Simulation summary

| Formula | System | Method | Remark | Initial-state indium 1s core-electron binding energy minus its mean value in the film without defects [eV] | Change in the atom's initial-state In 1s binding energy on introducing the defect [eV] |
|---|---|---|---|---|---|
| amorphous multicomponent oxide with In, Ga and Zn cations in a mole ratio of 3:1:1 | In atom (bonded to 5 O; 3.78 Å from the defect) at an O vacancy (charge +2; the missing O was bonded to 2 In and 1 Ga; nearest metals Ga at 2.1 Å, In at 2.2 Å, In at 2.3 Å, In at 3.1 Å and Zn at 3.4 Å) | r2SCAN meta-GGA | not checked against measurements; a learned potential made the glass; without the cell's charged background, about 0.2 eV higher per unit of positive charge; with the core hole its sign may differ | -0.27 | -0.05 |
| amorphous In-Ga oxide (In:Ga = 3:1) | In atom (neighbours O at 2.06, 2.16, 2.23 and 2.27 Å; H at 1.87 Å; nearest metal In at 3.13 Å; 1.87 Å from the defect) at an O vacancy with one H 2.3 Å away (charge -1; as H on metal; the missing O was bonded to 3 In; the metals nearest to the vacant site are In at 1.3 Å, In at 2.0 Å, In at 2.5 Å, In at 3.7 Å and In at 3.8 Å) | r2SCAN meta-GGA | not checked against measurements; a learned potential made the glass; the structure isn't a minimum in HSE06; it may ionize in a larger cell; metals trap two of the electrons, and in HSE06 such forms are almost never as stable as charge +1; without the cell's charged background, about 0.2 eV higher per unit of positive charge; with the core hole its sign may differ | 0.36 | 0.85 |